r2SCAN run on barium iridium oxide Ba3IrO5 (space group No. 71) finished: cell volume per atom = 16.7 Å^3/atom